Simulation summary

[r²SCAN+rVV10] CsTl2ZrBr8 in P2/m: unscreened plasma energy of free electrons = 2.01 eV, least unscreened plasma energy over polarisations = 0.01 eV, lowest plasmon = 1.62 eV, interband onset = 2.95 eV, width of clear window above plasmon = 1.34 eV, sunlight absorbed by an opaque piece = 77 %
[DFT-r2SCAN] ScNiBN in #129: unscreened plasma energy of free electrons = 4.67 eV, least unscreened plasma energy over polarisations = 4.47 eV, lowest plasmon = 5.63 eV, sunlight absorbed by an opaque piece = 53 %, daylight through a 10 nm film = 43 %, width of hyperbolic range = 0.00 eV
[DFT-r2SCAN] CrFeB in #46: unscreened plasma energy of free electrons = 2.22 eV, least unscreened plasma energy over polarisations = 1.92 eV, lowest plasmon = 23.11 eV, sunlight absorbed by an opaque piece = 41 %, daylight through a 10 nm film = 17 %, width of hyperbolic range = 0.00 eV
[DFT-r2SCAN] LaNiPtGa2 in #129: unscreened plasma energy of free electrons = 3.91 eV, least unscreened plasma energy over polarisations = 2.60 eV, lowest plasmon = 13.23 eV, plasmonic quality −ε1/ε2 at 633 nm = 0.10, sunlight absorbed by an opaque piece = 39 %, daylight through a 10 nm film = 27 %